{"formula": "Sc4Mg3Pt", "sg": "No. 123", "xc": "r2SCAN", "CIE 1976 lightness": 77, "a* value": 0.00, "b*": 1, "C*_ab": 1}
{"formula": "AgNiS4", "sg": "No. 13", "xc": "r2SCAN", "CIE 1976 lightness": 62, "a* value": 4, "b*": 2, "C*_ab": 5}
{"formula": "Li2MgHg3", "sg": "No. 123", "xc": "r2SCAN", "CIE 1976 lightness": 92, "a* value": 0.00, "b*": -2, "C*_ab": 2}
{"formula": "TbCu2Ge2", "sg": "No. 139", "xc": "r2SCAN", "CIE 1976 lightness": 75, "a* value": 4, "b*": 0.00, "C*_ab": 4}
{"formula": "Li15Si4", "sg": "I-43d", "xc": "r2SCAN", "CIE 1976 lightness": 71, "a* value": -4, "b*": 4, "C*_ab": 6}
{"formula": "Y2Hf2Sn2N", "sg": "No. 139", "xc": "r2SCAN", "CIE 1976 lightness": 76, "a* value": -2, "b*": 4, "C*_ab": 5}
{"formula": "VMoNi4", "sg": "C2/m", "xc": "r2SCAN", "CIE 1976 lightness": 83, "a* value": -1, "b*": -3, "C*_ab": 3}
{"formula": "Y6Mg23Sb", "sg": "No. 225", "xc": "r2SCAN", "CIE 1976 lightness": 84, "a* value": 0.00, "b*": -2, "C*_ab": 2}